According to DD-RSH-CAM, an Ag_Ca center in CaF2 (Fm-3m, No. 225) (remark: this charge state isn't settled) has a nearest-neighbour Ag–F distance, charge state 0 of 2.16 Å, an Ag dopant offset from the lattice site at q = 0 of 0.00 Å, a nearest-neighbour Ag–F distance, charge state -1 of 2.53 Å, an Ag dopant offset from the lattice site at q = -1 of 0.00 Å, a nearest-neighbour Ag–F distance, charge state -3 of 2.81 Å and an Ag dopant offset from the lattice site at q = -3 of 0.90 Å.

At the HISS + transition-state theory with r2SCAN prefactors level, H interstitial in amorphous In-Zn-O (In:Zn = 1:5) (150-atom sample no. 5) (remark: a learned potential made the glass; the activation energy is too high, to judge by measurements) shows a lg(D0 / cm² s⁻¹), charge state +1, Arrhenius fit over 100–400 °C of -1.1.

At the r2SCAN on r2SCAN+rVV10 geometries level, an N atom (in C6H18N3Zr; bonded to 2 C and Zr, and to Zr of the surface) of the adsorbed product of the step O-H* + Zr(NMe2)4 → O-Zr(NMe2)3* + HNMe2 on hydroxylated (001) face of monoclinic-phase ZrO2 bearing 7.5 bridging OH groups per square nanometer (coverage 0.93 per nm²) (remark: the product may have lower forms) shows a Bader charge on N in the ground state of -1.29 e, a QTAIM charge of N in the presence of the core hole, including the hole's charge of -1.21 e and an adsorbate's uptake of Bader electrons in response to core ionisation (overstates the charge transfer) of 0.20.

According to optB88-vdW//rev-vdW-DF2, the bond-breaking step MoO2F2* → MoO2F* + F* on oxygen-precovered molybdenum (110), 10.7 O nm⁻² (1.12 nm² cell) (remark: the same calculation in rev-vdW-DF2 missed its lab check on clean surfaces' barriers; the layer has a lower arrangement that the search missed; the layer rearranges into a higher form than its reference, and a lower one may exist) has an Ea,app (from the gas-phase reactant) of -2.27 eV and a transition-state energy relative to that on the clean surface, both referenced to the gas phase of 1.40 eV.